According to DFT (PBEsol), S-site As (site 5 of 6) in HfZrPtS<sub>6</sub> (P3m1, no. 156) (on 1 of 24 sublattice sites) has a calculated ε(lowest unoccupied) − ε(highest occupied) of 0.000 eV.
According to hybrid DFT (HSE06), a (110) slab of K<sub>5</sub>AuI<sub>4</sub> (I4/mmm, no. 139) (13.9-Å-thick slab) has an electron affinity (EA) of 1.80 eV.
At the DFT (PBEsol) level, Ag substituting for Ni in Ca2Ni6GeC (R-3m) (1 in 24) shows a mean density of states in a window of roughly ±0.4 eV centred on E<sub>F</sub> of 0.521 states/eV per atom.
At the LAK level, a neutral As-on-Sb antisite in ordered In<sub>0.75</sub>Ga<sub>0.25</sub>As<sub>0.75</sub>Sb<sub>0.25</sub> (Pmm2, no. 25) (periodic cell with 32 atoms) shows a calculated ε(lowest unoccupied) − ε(highest occupied) of 0.195 eV.